Computed values

| compound | system | theory | remark | Ek(projectile) at t = 56.4 fs [eV] | Ek(projectile) at t = 73.4 fs [eV] | Ek(projectile) at t = 122.7 fs [eV] | Ek(projectile) at t = 248.4 fs [eV] | Ek(projectile) at t = 371.4 fs [eV] | Ek(projectile) at t = 449.4 fs [eV] |
|---|---|---|---|---|---|---|---|---|---|
| chlorine-terminated silicon (100) in the 2×1 reconstruction (one Cl at each end of every dimer) | one impact of a neutral 25 eV Kr atom, incident along the surface normal, aim point 0.1 Å from the topmost Si, trajectory 0.75 Å from Cl (1.9 Å above the top) and 0.10 Å from a top Si, T = 0 K, depth measured down from the topmost host atom (negative above) | r2SCAN molecular dynamics | one trajectory, not a mean | 6.32 | 4.69 | 1.23 | 0.78 | 1.11 | 1.18 |